{"formula": "InCuO", "sg": "Aem2", "case": "-1.5% uniaxial strain along [100]", "xc": "GGA-PBEsol", "density of states within about 0.4 eV of the Fermi level [states/eV per atom]": 0.185, "energy relative to the unstrained cell [meV/atom]": 0.125}
{"formula": "CoPtNi", "sg": "Imm2", "case": "+1.5% uniaxial strain along [100], other dimensions held", "xc": "GGA-PBEsol", "mean distance to the nearest neighbour [Å]": 2.542, "shortest distance from Ni to its first shell of neighbours [Å]": 2.541, "longest distance from Ni to its first shell of neighbours [Å]": 2.661}